Computed values

formula & system & theory & remark & energy of the transition state relative to the neutral site alone and a free H atom [eV] & energy of the final state relative to the neutral site alone and a free H atom [eV] \\
\hline
O vacancy in the near-interface region of SiO2 on polar-face 4H-SiC & 3.1 Å into the amorphous SiO2 from interface 1, the Si face, (0001), of 4H-SiC against SiO2, total charge 0, reaction: Si-Si + a free H atom → Si• + H-Si, or a bridge of H & HISS & one path at one site in one model; not checked against measurements & 1.51 & -0.87 \\